Calculated properties

rev-vdW-DF2 gives a bilayer of α-In2Se3-type In2S3 (fourfold side up) on α-In2Se3-type In2S3 (fourfold side down) in AbBcA AcBbA stacking (out-of-plane pressure of 8 GPa, stacking labeled bottom to top, anions in uppercase) (remark: not checked against measurements; a layer's own planes slip at some shifts, so it may keep its form only by symmetry) an energy (enthalpy) relative to AbBcA BaCcB stacking of 607.65 meV per unit cell and an interlayer spacing between the facing atomic planes of 3.045 Å.